At the LAK on r2SCAN geometries level, an O atom (bonded to 2 Ga and 1 Zn; 3.43 Å from the defect) at an O vacancy (charge +2; the missing O was bonded to 3 In; nearest metals In at 2.2 Å, In at 2.3 Å, In at 2.6 Å, Ga at 3.3 Å and Zn at 3.7 Å) in amorphous InGaZnO4 of low density (4.75 g/cm³) (remark: such values missed their lab check; a learned potential made the glass; includes a lasting rearrangement of the glass) shows a NQCC C_Q for ¹⁷O of 5.39 MHz.